Relaxed structures from a DFT study of these cases:
- an N vacancy with added O near the interface of Al2O3 on Al0.25Ga0.75N(0001)
- an N vacancy near the interface of Al2O3 on Al0.25Ga0.75N(0001)

They can include metastable forms and reference structures, such as a clean host or a free molecule. Learned potentials proposed many of the starting structures, and made any amorphous part.

A periodic cell (Al71Ga56H4N74O80, net moment 1 μB), relaxed in r2SCAN:
285
Lattice="11.4785 0 0 -0.4415 11.47 0 -0.3357 -0.4538 23.5157" pbc="T T T"
N 3.489 0.887 0.013
N 5.574 3.178 0.032
N 8.719 2.399 0.146
N 2.526 4 0.12
N 10.945 4.797 0.111
N 7.839 5.496 0.061
N 0.798 10.091 0.059
N 0.353 1.684 0.192
N 4.708 6.291 0.2
N 6.917 8.594 0.182
N 6.532 0.165 0.313
N 1.732 7.082 0.273
N 10.036 7.845 0.325
N 3.945 9.329 0.253
N 9.11 10.923 0.328
Al 5.171 1.459 0.724
Ga 2.178 2.179 0.721
Ga 10.471 3.007 0.745
Ga 7.346 3.721 0.684
Ga 4.319 4.465 0.764
Ga 1.215 5.255 0.802
Ga 9.566 6.001 0.808
Ga 6.536 6.764 0.778
Al 3.482 7.573 0.842
Ga 0.351 8.353 0.849
Ga 2.561 10.624 0.757
Ga 10.953 11.34 0.803
Al 8.279 0.721 0.877
Ga 8.662 9.093 0.899
Al 5.662 9.837 0.857
N 5.167 1.393 2.67
N 2.149 2.168 2.698
N 10.51 2.97 2.699
N 7.393 3.727 2.683
N 4.311 4.49 2.723
N 6.518 6.799 2.733
N 3.393 7.559 2.729
N 5.657 9.893 2.743
N 2.547 10.669 2.72
N 10.944 11.372 2.746
N 8.235 0.684 2.756
N 1.234 5.305 2.754
N 9.606 6.014 2.761
N 0.389 8.306 2.79
N 8.72 9.091 2.814
Al 6.499 0.183 3.335
Al 3.439 0.932 3.332
Ga 0.359 1.699 3.347
Ga 8.731 2.476 3.349
Ga 5.635 3.195 3.315
Ga 2.543 3.977 3.337
Ga 4.748 6.283 3.349
Ga 3.866 9.363 3.342
Ga 10.945 4.746 3.376
Ga 7.827 5.502 3.356
Al 1.678 7.045 3.372
Ga 10.064 7.806 3.379
Ga 6.948 8.579 3.403
Ga 0.802 10.115 3.391
Ga 9.158 10.892 3.388
N 6.521 0.176 5.237
N 3.404 0.894 5.257
N 0.309 1.722 5.31
N 8.783 2.476 5.311
N 5.645 3.215 5.277
N 2.543 3.978 5.293
N 10.925 4.704 5.338
N 7.809 5.544 5.311
N 4.795 6.314 5.309
N 1.663 7.035 5.271
N 10.033 7.838 5.332
N 3.839 9.384 5.296
N 0.823 10.126 5.341
N 9.17 10.837 5.343
N 6.988 8.56 5.355
Ga 8.286 0.68 5.921
Ga 5.182 1.431 5.887
Ga 2.092 2.196 5.928
Al 10.502 2.958 5.944
Ga 7.417 3.733 5.914
Ga 4.319 4.508 5.886
Ga 1.22 5.254 5.946
Ga 9.605 6.025 5.918
Al 6.529 6.805 5.907
Ga 3.428 7.578 5.912
Ga 0.345 8.324 5.933
Al 8.734 9.085 5.927
Ga 5.633 9.865 5.909
Al 2.549 10.624 5.91
Ga 11.386 -0.083 5.955
N 4.272 4.495 7.833
N 6.535 6.807 7.797
N 8.755 9.097 7.826
N 2.569 10.602 7.825
N -0.057 -0.05 7.919
N 8.286 0.705 7.885
N 5.168 1.447 7.857
N 2.061 2.225 7.932
N 10.5 2.902 7.859
N 7.442 3.699 7.873
N 1.255 5.223 7.928
N 9.621 6.011 7.863
N 3.435 7.625 7.869
N 0.349 8.316 7.886
N 5.587 9.874 7.862
Ga 3.401 0.921 8.415
Ga 5.633 3.243 8.435
Ga 4.761 6.3 8.413
Ga 6.967 8.616 8.439
Ga 6.509 0.186 8.496
Al 0.327 1.687 8.541
Al 8.751 2.447 8.462
Al 2.577 3.973 8.478
Ga 10.909 4.718 8.504
Ga 7.844 5.525 8.467
Ga 1.681 7.052 8.505
Ga 10.059 7.791 8.507
Al 3.864 9.374 8.467
Ga 0.801 10.094 8.533
Ga 9.195 10.882 8.499
N 4.771 6.279 10.336
N 8.778 2.463 10.35
N 5.602 3.27 10.378
N 2.663 3.971 10.396
N 7.816 5.538 10.42
N 6.941 8.698 10.376
N 3.86 9.425 10.369
N 9.222 10.88 10.45
N 6.46 0.2 10.466
O 3.368 0.856 10.499
N 0.306 1.681 10.498
N 10.878 4.694 10.481
N 1.697 7.034 10.483
N 10.065 7.76 10.458
N 0.859 10.055 10.503
Ga 7.415 3.722 10.92
Ga 1.232 5.209 10.889
Al 4.388 4.568 10.994
Ga 6.508 6.865 10.961
Ga 3.498 7.594 10.976
Ga 8.751 9.104 11.005
Al 5.604 9.902 10.995
Ga 8.296 0.679 11.068
Ga 5.197 1.53 11.068
Ga 2.034 2.281 11.107
Al 10.452 2.935 11.052
Al 2.551 10.562 11.125
Ga -0.059 -0.186 11.198
Ga 9.545 6.01 11.181
Ga 0.34 8.255 11.151
H 8.304 0.684 12.602
O 1.168 4.996 12.72
O 6.602 7.34 12.73
O 5.349 9.905 12.735
O 4.71 2.031 12.844
O 7.325 3.352 12.752
O 4.745 4.769 12.755
O 3.878 7.486 12.781
O 9.07 8.959 12.83
O 10.398 2.981 12.877
O 2.606 10.811 12.896
O 1.852 2.433 13.011
O 9.002 6.102 13.016
O -0.239 10.722 12.999
O 0.235 7.879 13.059
Al 5.685 3.395 13.638
Al 8.161 7.642 13.561
Al 0.487 3.595 13.693
Al 5.33 8.289 13.702
Al 8.753 2.848 13.754
Al 3.989 6.039 13.805
Al 0.839 6.377 13.788
Al 4.18 10.735 13.832
Al 3.302 2.177 14.007
Al 10.575 9.188 13.957
Al 1.136 11.166 14.201
O 8.684 1.278 14.627
O -0.359 5.33 14.591
O 2.408 6.173 14.657
O 5.541 0.413 14.816
O 4.144 3.545 14.847
Al 9.335 5.698 14.802
O 6.969 8.559 14.76
O 5.104 6.774 14.922
O 4.247 9.309 14.868
O 3.088 0.695 15.005
O 9.612 7.595 14.991
O 0.432 0.807 15.066
O 6.684 2.915 15.091
O 9.025 3.947 15.059
O 0.758 9.657 15.128
O 9.476 10.192 15.126
Al 10.162 0.447 15.267
Al 7.043 1.088 15.444
O 0.869 3.356 15.416
O 7.524 5.849 15.529
Al 8.002 9.545 15.853
Al 6.513 7.233 16.018
Al 7.496 4.139 16.19
Al -0.111 4.743 16.342
Al 4.507 0.76 16.362
Al 2.357 6.359 16.425
O 7.262 11.012 16.416
Al 0.55 1.93 16.562
Al 4.347 3.871 16.593
Al 4.033 9.035 16.559
O 2.519 8.107 16.737
O 10.304 1.284 16.788
O 9.75 5.69 16.816
Al 0.994 9.12 16.779
O 0.735 6.158 16.866
Al 9.656 7.474 16.91
O 6.146 1.344 17.044
O 7.991 8.166 16.983
O 3.81 2.274 17.133
O 5.928 4.427 17.234
O 5.313 7.951 17.224
O 3.263 5.121 17.293
O 10.809 8.785 17.301
O 3.951 10.666 17.299
O -0.21 3.412 17.557
O 8.485 3.706 17.672
Al 7.156 0.294 17.942
O 1.508 1.324 17.996
Al 9.605 2.388 17.96
O 1.57 9.812 18.367
Al 9.075 5.252 18.561
O 8.48 1.113 18.659
Al 3.266 2.239 18.818
O 9.724 7.12 18.861
Al 5.064 7.583 18.946
Al 10.272 9.21 18.977
Al 1.517 -0.081 19.105
Al 5.886 4.549 19.06
O 5.895 10.707 19.093
O 2.1 3.595 19.208
Al 2.919 5.224 19.246
O 8.674 10.023 19.2
Al 4.079 10.572 19.22
O -0.637 10.924 19.184
Al 0.273 3.365 19.341
O 4.643 5.921 19.305
O 3.74 8.732 19.262
O 1.681 6.565 19.355
O 3.397 0.529 19.471
O 10.553 2.063 19.486
O 4.783 3.192 19.527
O 10.639 4.846 19.496
Al 1.943 8.368 19.526
Al 9.841 0.392 19.565
O 7.524 5.13 19.573
Al -0.185 6.577 19.696
Al 7.103 9.603 19.722
O 6.495 8.009 19.803
O 0.116 8.431 19.952
O 1.578 -0.343 21.02
O 6.705 1.99 21.212
O 0.539 3.527 21.219
O 3.034 5.04 21.173
O 3.978 10.53 21.191
O 9.285 0.524 21.29
O 2.044 8.587 21.345
O 3.395 2.205 21.425
Al 5.218 2.849 21.419
O 5.785 4.676 21.414
O 8.925 3.765 21.467
Al 7.583 5.047 21.513
O 10.813 6.29 21.458
O 7.226 9.676 21.493
Al 3.176 0.378 21.551
O 8.013 6.843 21.602
O 4.816 7.558 21.592
O 10.011 9.196 21.614
Al 0.467 9.517 21.627
Al 10.583 4.465 21.713
Al 8.324 2.036 21.765
Al 2.23 3.556 21.756
Al 4.46 5.812 21.849
Al 6.618 7.991 21.754
Al 3.665 8.921 21.905
Al 9.622 7.459 22.015
Al 8.738 10.394 22.027
H 0.012 1.207 22.686
H 6.224 -0.306 22.802
H 1.361 6.65 22.768

A periodic cell (Al71Ga56H4N74O80, charge +1), relaxed in r2SCAN:
285
Lattice="11.4785 0 0 -0.4415 11.47 0 -0.3357 -0.4538 23.5157" pbc="T T T"
N 3.488 0.886 0.021
N 5.574 3.178 0.044
N 2.526 3.999 0.126
N 10.945 4.794 0.117
N 7.839 5.495 0.069
N 0.798 10.091 0.066
N 0.353 1.683 0.201
N 8.719 2.398 0.154
N 4.707 6.289 0.208
N 6.916 8.593 0.188
N 6.532 0.164 0.321
N 1.731 7.08 0.281
N 10.036 7.843 0.331
N 3.943 9.328 0.258
N 9.11 10.922 0.334
Al 5.171 1.458 0.728
Ga 2.178 2.179 0.723
Ga 10.471 3.006 0.749
Ga 7.345 3.72 0.686
Ga 4.319 4.463 0.768
Ga 1.215 5.253 0.804
Ga 9.566 5.999 0.81
Ga 6.536 6.763 0.78
Al 3.482 7.572 0.846
Ga 2.561 10.623 0.76
Ga 10.953 11.339 0.806
Al 8.279 0.72 0.881
Ga 0.35 8.352 0.852
Ga 8.662 9.092 0.9
Al 5.661 9.836 0.86
N 5.165 1.392 2.679
N 2.147 2.168 2.706
N 10.51 2.969 2.707
N 7.393 3.725 2.692
N 4.31 4.489 2.733
N 6.518 6.797 2.739
N 3.392 7.558 2.737
N 2.547 10.668 2.728
N 8.235 0.683 2.763
N 1.234 5.303 2.762
N 9.607 6.012 2.767
N 0.389 8.305 2.797
N 8.719 9.09 2.819
N 5.655 9.892 2.751
N 10.943 11.371 2.754
Al 6.498 0.182 3.337
Al 3.438 0.931 3.334
Ga 0.358 1.697 3.349
Ga 5.635 3.194 3.316
Ga 2.542 3.976 3.338
Ga 4.748 6.283 3.348
Ga 3.864 9.362 3.343
Ga 8.73 2.475 3.351
Ga 10.944 4.745 3.377
Ga 7.827 5.501 3.355
Al 1.677 7.043 3.373
Ga 10.063 7.805 3.378
Ga 6.947 8.578 3.402
Ga 0.802 10.113 3.392
Ga 9.158 10.89 3.388
N 6.519 0.177 5.245
N 3.402 0.895 5.266
N 0.309 1.72 5.317
N 8.781 2.474 5.317
N 5.643 3.214 5.285
N 2.54 3.976 5.302
N 10.925 4.703 5.344
N 7.809 5.543 5.315
N 4.793 6.313 5.312
N 1.662 7.033 5.277
N 10.031 7.836 5.334
N 3.837 9.384 5.303
N 0.822 10.124 5.347
N 9.169 10.837 5.347
N 6.986 8.56 5.358
Ga 8.285 0.679 5.92
Ga 5.181 1.431 5.886
Ga 2.089 2.195 5.925
Al 10.501 2.957 5.945
Ga 7.417 3.734 5.912
Ga 4.318 4.508 5.883
Ga 1.218 5.254 5.946
Ga 9.604 6.024 5.915
Al 6.529 6.804 5.905
Ga 3.427 7.577 5.91
Ga 0.342 8.323 5.93
Al 8.732 9.083 5.926
Ga 5.632 9.863 5.907
Al 2.547 10.622 5.911
Ga 11.384 -0.085 5.953
N 4.271 4.496 7.833
N 6.535 6.806 7.798
N 8.755 9.096 7.827
N 2.566 10.607 7.835
N -0.059 -0.053 7.92
N 8.283 0.703 7.888
N 5.163 1.448 7.864
N 2.06 2.223 7.939
N 10.501 2.9 7.864
N 7.442 3.698 7.874
N 1.254 5.221 7.932
N 9.62 6.01 7.863
N 3.433 7.624 7.869
N 0.349 8.314 7.885
N 5.585 9.874 7.862
Ga 3.398 0.924 8.395
Ga 5.634 3.248 8.428
Ga 4.761 6.301 8.409
Ga 6.966 8.615 8.436
Ga 6.507 0.184 8.491
Al 0.324 1.683 8.539
Al 8.75 2.445 8.461
Al 2.577 3.974 8.473
Ga 10.906 4.718 8.503
Ga 7.843 5.525 8.463
Ga 1.68 7.052 8.499
Ga 10.057 7.79 8.503
Al 3.863 9.372 8.464
Ga 0.794 10.089 8.529
Ga 9.192 10.879 8.496
N 4.769 6.281 10.333
N 8.777 2.457 10.351
N 5.599 3.272 10.37
N 2.664 3.966 10.393
N 7.814 5.537 10.416
N 6.938 8.701 10.373
N 3.855 9.429 10.364
N 9.213 10.882 10.448
N 6.439 0.203 10.46
O 3.362 0.878 10.49
N 0.316 1.671 10.498
N 10.879 4.691 10.479
N 1.699 7.032 10.477
N 10.067 7.759 10.453
N 0.856 10.056 10.496
Ga 7.416 3.721 10.916
Ga 1.231 5.21 10.889
Al 4.39 4.57 10.994
Ga 6.507 6.866 10.962
Ga 3.498 7.597 10.973
Ga 8.748 9.101 11.007
Al 5.599 9.9 10.997
Ga 8.285 0.677 11.071
Ga 5.205 1.539 11.061
Ga 2.027 2.292 11.102
Al 10.453 2.93 11.052
Ga 0.34 8.252 11.149
Al 2.548 10.565 11.114
Ga -0.068 -0.196 11.199
Ga 9.543 6.01 11.18
H 8.266 0.652 12.602
O 7.32 3.34 12.74
O 1.18 4.989 12.714
O 6.605 7.345 12.725
O 5.341 9.916 12.733
O 4.699 2.022 12.818
O 4.743 4.764 12.752
O 3.883 7.493 12.772
O 9.076 8.952 12.824
O 10.397 2.974 12.871
O 2.607 10.823 12.876
O 1.859 2.418 12.989
O 9.007 6.097 13.007
O 0.244 7.869 13.044
O -0.236 10.716 12.989
Al 5.682 3.384 13.636
Al 8.164 7.638 13.563
Al 0.482 3.599 13.693
Al 5.335 8.3 13.705
Al 8.746 2.845 13.757
Al 3.999 6.048 13.797
Al 0.849 6.371 13.788
Al 4.17 10.744 13.839
Al 3.3 2.16 14.002
Al 10.577 9.176 13.964
Al 1.132 11.157 14.199
O 8.688 1.269 14.613
O -0.353 5.311 14.573
O 2.42 6.169 14.646
O 5.542 0.425 14.808
O 4.153 3.516 14.838
Al 9.343 5.694 14.802
O 6.975 8.562 14.755
O 5.111 6.781 14.915
O 4.248 9.314 14.867
O 3.094 0.671 14.989
O 9.626 7.592 14.979
O 0.436 0.802 15.06
O 6.698 2.912 15.077
O 9.03 3.945 15.054
O 0.754 9.642 15.117
O 9.479 10.19 15.12
Al 10.165 0.445 15.265
Al 7.05 1.084 15.443
O 0.885 3.348 15.406
O 7.53 5.85 15.515
Al 8.006 9.546 15.853
Al 6.52 7.233 16.017
Al 7.5 4.139 16.184
Al -0.101 4.742 16.337
Al 4.518 0.758 16.366
Al 2.368 6.362 16.417
O 7.264 11.013 16.414
Al 0.556 1.928 16.562
Al 4.347 3.864 16.587
Al 4.039 9.037 16.562
O 2.526 8.108 16.728
O 10.306 1.291 16.779
O 9.758 5.686 16.802
O 0.737 6.174 16.829
Al 0.996 9.111 16.775
Al 9.664 7.469 16.91
O 6.154 1.347 17.04
O 7.998 8.16 16.973
O 3.81 2.267 17.127
O 5.929 4.424 17.221
O 5.319 7.95 17.222
O 3.262 5.114 17.282
O 10.809 8.786 17.297
O 3.958 10.667 17.299
O -0.197 3.414 17.551
O 8.489 3.708 17.666
Al 7.16 0.295 17.943
O 1.513 1.32 17.991
Al 9.608 2.389 17.958
O 1.569 9.807 18.363
Al 9.078 5.25 18.559
O 8.485 1.113 18.657
Al 3.266 2.235 18.814
O 9.726 7.11 18.852
Al 5.067 7.582 18.945
Al 5.887 4.546 19.05
Al 10.277 9.217 18.973
Al 1.521 -0.084 19.103
O 5.898 10.709 19.095
O 2.103 3.592 19.209
Al 2.921 5.222 19.247
O 8.677 10.021 19.203
Al 4.083 10.571 19.225
O -0.634 10.928 19.182
Al 0.277 3.366 19.341
O 4.644 5.918 19.297
O 1.678 6.562 19.344
O 3.741 8.731 19.261
O 3.398 0.527 19.473
O 10.557 2.065 19.482
O 4.786 3.189 19.522
O 10.642 4.844 19.494
Al 1.942 8.366 19.526
Al 9.845 0.395 19.569
O 7.524 5.125 19.571
Al -0.187 6.576 19.699
Al 7.105 9.604 19.727
O 6.494 8.01 19.807
O 0.113 8.43 19.952
O 1.579 -0.346 21.022
O 6.704 1.987 21.22
O 0.541 3.527 21.222
O 3.034 5.042 21.175
O 3.978 10.527 21.196
O 9.288 0.526 21.294
O 2.042 8.581 21.347
O 3.399 2.205 21.43
Al 5.219 2.849 21.415
O 5.784 4.675 21.42
O 8.925 3.764 21.472
Al 7.582 5.045 21.51
O 10.81 6.287 21.461
O 7.228 9.675 21.499
Al 3.177 0.376 21.552
O 8.012 6.84 21.606
O 4.815 7.555 21.598
O 10.014 9.195 21.624
Al 0.467 9.516 21.629
Al 10.584 4.462 21.715
Al 8.324 2.035 21.77
Al 2.232 3.556 21.758
Al 6.618 7.99 21.755
Al 4.46 5.81 21.855
Al 3.663 8.918 21.907
Al 9.621 7.458 22.019
Al 8.74 10.394 22.03
H 0.012 1.206 22.695
H 6.224 -0.307 22.81
H 1.36 6.648 22.776

A periodic cell (Al71Ga56H4N74O80, charge +1), relaxed in HSE06:
285
Lattice="11.4785 0 0 -0.4415 11.47 0 -0.3357 -0.4538 23.5157" pbc="T T T"
N 3.486 0.888 0.023
N 5.571 3.181 0.053
N 2.525 4 0.126
N 10.945 4.795 0.123
N 7.837 5.496 0.077
N 0.798 10.093 0.072
N 0.353 1.684 0.212
N 8.719 2.4 0.162
N 4.705 6.292 0.214
N 6.915 8.595 0.193
N 6.529 0.165 0.329
N 1.729 7.083 0.29
N 10.035 7.845 0.334
N 3.94 9.33 0.26
N 9.11 10.924 0.336
Al 5.168 1.461 0.732
Ga 2.179 2.181 0.728
Ga 7.343 3.72 0.69
Ga 10.471 3.007 0.756
Ga 4.315 4.465 0.771
Ga 1.216 5.256 0.807
Ga 9.565 6.001 0.81
Ga 6.533 6.766 0.783
Ga 2.561 10.626 0.763
Ga 10.952 11.341 0.812
Al 8.278 0.72 0.886
Al 3.481 7.575 0.852
Ga 0.35 8.354 0.856
Ga 8.66 9.095 0.901
Al 5.659 9.837 0.865
N 5.163 1.395 2.684
N 2.147 2.171 2.711
N 10.508 2.971 2.713
N 7.391 3.727 2.696
N 4.308 4.492 2.736
N 6.516 6.8 2.742
N 3.392 7.562 2.742
N 2.545 10.671 2.731
N 8.235 0.684 2.768
N 1.233 5.303 2.765
N 9.605 6.014 2.769
N 0.386 8.308 2.801
N 8.718 9.091 2.821
N 5.653 9.892 2.755
N 10.942 11.372 2.759
Al 6.496 0.184 3.337
Al 3.436 0.932 3.337
Ga 5.633 3.196 3.318
Ga 2.542 3.979 3.343
Ga 3.862 9.367 3.345
Ga 0.357 1.699 3.352
Ga 8.728 2.477 3.353
Ga 10.943 4.748 3.38
Ga 7.825 5.504 3.356
Ga 4.747 6.285 3.35
Al 1.675 7.045 3.375
Ga 10.061 7.807 3.38
Ga 6.947 8.579 3.403
Ga 0.801 10.116 3.396
Ga 9.156 10.89 3.39
N 6.518 0.18 5.246
N 3.401 0.898 5.27
N 0.308 1.723 5.319
N 8.779 2.477 5.319
N 5.641 3.217 5.286
N 2.54 3.978 5.305
N 10.924 4.707 5.346
N 7.808 5.545 5.316
N 4.791 6.316 5.314
N 1.661 7.036 5.279
N 10.031 7.838 5.336
N 3.836 9.387 5.305
N 0.82 10.127 5.349
N 9.168 10.84 5.35
N 6.985 8.563 5.36
Ga 8.285 0.681 5.92
Ga 5.18 1.433 5.884
Ga 2.086 2.199 5.927
Al 10.499 2.96 5.944
Ga 7.415 3.737 5.912
Ga 4.317 4.511 5.885
Ga 1.217 5.256 5.946
Ga 9.601 6.027 5.917
Al 6.528 6.807 5.906
Ga 3.426 7.58 5.91
Ga 0.341 8.326 5.93
Al 8.731 9.086 5.927
Ga 5.631 9.867 5.906
Al 2.546 10.625 5.911
Ga 11.383 -0.081 5.956
N 4.269 4.499 7.834
N 6.533 6.809 7.799
N 8.753 9.1 7.828
N 2.564 10.61 7.836
N -0.06 -0.049 7.921
N 8.281 0.706 7.887
N 5.161 1.45 7.863
N 2.06 2.226 7.94
N 10.5 2.904 7.863
N 7.438 3.702 7.873
N 1.252 5.225 7.932
N 9.619 6.013 7.864
N 3.432 7.626 7.87
N 0.348 8.317 7.885
N 5.585 9.879 7.861
Ga 3.397 0.927 8.393
Ga 5.631 3.25 8.427
Ga 4.76 6.303 8.409
Ga 6.963 8.619 8.433
Ga 6.505 0.187 8.49
Al 0.322 1.687 8.539
Al 8.748 2.45 8.455
Al 2.575 3.978 8.473
Ga 10.905 4.721 8.501
Ga 7.843 5.528 8.462
Ga 1.679 7.056 8.499
Ga 10.057 7.793 8.501
Al 3.863 9.375 8.46
Ga 0.795 10.092 8.528
Ga 9.192 10.884 8.496
N 8.776 2.466 10.343
N 4.77 6.282 10.333
N 5.597 3.274 10.368
N 2.661 3.969 10.393
N 7.811 5.541 10.415
N 6.938 8.706 10.37
N 3.854 9.431 10.36
N 9.214 10.885 10.448
N 6.439 0.207 10.459
O 3.361 0.884 10.486
N 0.315 1.675 10.499
N 10.877 4.698 10.475
N 1.699 7.034 10.476
N 10.066 7.763 10.451
N 0.856 10.057 10.495
Ga 7.413 3.726 10.914
Ga 1.229 5.213 10.888
Al 10.451 2.937 11.046
Al 4.389 4.572 10.993
Ga 6.507 6.872 10.96
Ga 3.498 7.6 10.968
Ga 8.748 9.105 11.004
Al 5.596 9.904 10.994
Ga 8.287 0.687 11.058
Ga 5.203 1.542 11.056
Ga 2.026 2.297 11.103
Ga 0.339 8.252 11.148
Al 2.548 10.568 11.11
Ga -0.066 -0.194 11.196
Ga 9.54 6.015 11.176
H 8.279 0.692 12.596
O 7.314 3.342 12.735
O 1.169 4.989 12.712
O 6.61 7.359 12.72
O 5.332 9.923 12.729
O 4.702 2.018 12.812
O 4.736 4.761 12.756
O 3.891 7.498 12.765
O 9.082 8.954 12.821
O 10.392 2.978 12.865
O 2.605 10.824 12.87
O 1.866 2.423 12.99
O 9.006 6.107 13.005
O 0.247 7.867 13.043
O -0.231 10.718 12.988
Al 5.68 3.377 13.636
Al 8.168 7.645 13.562
Al 0.473 3.601 13.69
Al 5.339 8.31 13.7
Al 8.736 2.845 13.755
Al 4.007 6.06 13.79
Al 0.848 6.369 13.789
Al 4.162 10.749 13.84
Al 3.307 2.148 13.996
Al 10.581 9.179 13.96
Al 1.13 11.15 14.202
O 8.694 1.269 14.612
O -0.357 5.315 14.569
O 2.427 6.169 14.636
O 5.546 0.425 14.807
O 4.163 3.493 14.843
Al 9.339 5.699 14.8
O 6.98 8.567 14.751
O 5.117 6.793 14.907
O 4.252 9.319 14.865
O 3.105 0.657 14.978
O 9.023 3.952 15.045
O 9.619 7.595 14.979
O 0.443 0.795 15.072
O 6.709 2.909 15.072
O 0.75 9.636 15.117
O 9.486 10.194 15.115
Al 10.17 0.446 15.266
Al 7.056 1.081 15.438
O 0.861 3.345 15.403
O 7.528 5.854 15.526
Al 8.018 9.544 15.844
Al 6.524 7.243 16.01
Al 7.504 4.141 16.183
Al -0.107 4.741 16.332
Al 4.529 0.751 16.365
Al 2.373 6.353 16.41
O 7.277 11.011 16.405
Al 0.552 1.93 16.567
Al 4.352 3.85 16.591
Al 4.04 9.033 16.558
O 2.528 8.103 16.72
O 10.309 1.298 16.776
O 9.76 5.684 16.799
O 0.743 6.169 16.812
Al 0.993 9.097 16.772
Al 9.658 7.465 16.912
O 6.163 1.335 17.033
O 7.999 8.166 16.969
O 3.816 2.254 17.133
O 5.931 4.409 17.224
O 5.319 7.948 17.221
O 3.265 5.105 17.277
O 10.807 8.779 17.3
O 3.961 10.662 17.3
O -0.194 3.418 17.555
O 8.496 3.709 17.664
Al 7.169 0.284 17.934
O 1.512 1.325 18.001
Al 9.612 2.389 17.958
O 1.561 9.799 18.359
O 8.491 1.105 18.649
Al 9.081 5.245 18.561
Al 3.262 2.232 18.817
O 9.724 7.097 18.847
Al 5.064 7.585 18.945
Al 5.885 4.546 19.05
Al 10.284 9.224 18.972
Al 1.524 -0.088 19.103
O 5.903 10.706 19.091
O 2.104 3.592 19.217
Al 2.922 5.22 19.248
O 8.683 10.018 19.218
Al 4.084 10.567 19.223
O -0.634 10.932 19.184
Al 0.276 3.367 19.344
O 4.643 5.92 19.291
O 1.673 6.561 19.343
O 3.736 8.731 19.261
O 3.395 0.522 19.472
O 10.554 2.068 19.482
O 4.782 3.194 19.527
O 10.641 4.841 19.498
Al 1.937 8.364 19.528
Al 9.844 0.398 19.573
O 7.523 5.117 19.575
Al -0.194 6.573 19.7
Al 7.108 9.606 19.734
O 6.484 8.018 19.814
O 0.107 8.426 19.955
O 1.581 -0.351 21.021
O 6.704 2.004 21.231
O 0.541 3.531 21.224
O 3.037 5.042 21.176
O 3.975 10.526 21.194
O 9.282 0.528 21.296
O 2.038 8.581 21.347
O 3.399 2.202 21.431
Al 5.216 2.857 21.418
O 5.781 4.68 21.426
O 8.925 3.767 21.483
Al 7.579 5.044 21.515
O 10.8 6.286 21.461
O 7.231 9.673 21.503
Al 3.176 0.373 21.552
O 8.006 6.841 21.611
O 4.812 7.555 21.604
O 10.018 9.196 21.634
Al 0.467 9.517 21.635
Al 10.582 4.463 21.72
Al 8.321 2.039 21.78
Al 2.234 3.556 21.755
Al 6.614 7.991 21.76
Al 4.459 5.811 21.861
Al 3.659 8.918 21.907
Al 9.616 7.459 22.023
Al 8.741 10.395 22.031
H 0.01 1.209 22.708
H 6.222 -0.308 22.82
H 1.364 6.653 22.787
